Simulation summary

Li₃Lu₂ScTe₆ (space group P3̄1m) | PBEsol | average volume per atom 25.8 Å3/atom
Ti2GaGe3 (space group Amm2), +2.4% biaxial strain in the (001) plane | HSEsol | average volume per atom 15.8 Å3/atom